Calculated properties

Ti2WMoCo8 (P3m1) | optB88-vdW (remark: doubtful: it includes the strain energy of another functional's geometry) | heat of formation -0.16 eV per atom
Ni-Pt-Cu compound Ni$_{3}$Pt$_{4}$Cu (P4/mmm) | EAM (force field) | softest optical mode frequency at q = 0 (negative if unstable) 50.04 cm⁻¹
ThTeF$_{2}$ (Pmmn) | DFT-PBEsol (remark: without LO-TO splitting) | maximum zone-center phonon frequency (no LO-TO splitting) 385 cm⁻¹
Ta$_{4}$Si$_{3}$P (R-3m) | optPBE-vdW | theoretical band gap 0.00 eV
NbSiSe (P4/nmm), -0.8% biaxial strain in the (001) plane | r²SCAN+D3(BJ) | cell volume per atom 18.0 Å³ per atom
FrCsAu6Se4 (C2/m), +1.6% biaxial strain in the (010) plane | DFT-HSE06 | theoretical band gap 2.93 eV
sodium lithium gallium carbide (Na$_{3}$LiGa$_{4}$C$_{4}$) (P-6m2) | SCAN+rVV10 | heat of formation 0.30 eV per atom
TiCr2NbO8 (C222), at 4.5 GPa | DFT-r2SCAN | largest O–ligand distance in the first coordination shell 1.999 Å | volume change -2.261 %
Ti$_{2}$V$_{2}$CN$_{3}$ (Cmmm) | DFT (LDA) (remark: doubtful: it includes the strain energy of another functional's geometry) | heat of formation -1.76 eV per atom
In2Si2O7 (Fd-3m), at 15 GPa | DFT-r2SCAN | theoretical min. direct gap 3.607 eV
Ca-Y-Pt compound Ca$_{3}$YPt$_{4}$ (I4/mmm), +1.5% uniaxial strain along [001] | DFT-HSE06 | theoretical band gap 0.00 eV
C$_{5}$H$_{3}$I$_{2}$N (Fmm2), at 3 GPa | HSE06+D3 | theoretical band gap 3.64 eV
Ca-La-Ir-Co compound CaLaIrCo (Amm2) | vdW-DF-cx | DOS near E$_{F}$ (about ±0.2 eV) 0.853 states/eV per atom | mean carrier speed at the Fermi energy 2.156 10⁵ m/s | spin polarization near E$_{F}$ -40.38 % | largest single-site spin moment (m$_{max}$) 0.640 μ_B
TiSSe4O12 (P-1) | DFT-PBEsol | heat of formation -1.09 eV per atom
Cu$_{2}$AlBSe$_{4}$ (I-4) | DFT-HSE06 | electron effective mass m* 0.24 mₑ
normal spinel magnesium orthostannate | DFT-PBEsol | softest optical mode frequency at q = 0 (negative if unstable) 145.5 cm⁻¹ | mean high-frequency relative permittivity 3.863 | n$_{∞}$ (orientational average) 1.965 | birefringence n$_{∥}$ − n$_{⊥}$ relative to the optic axis 0.000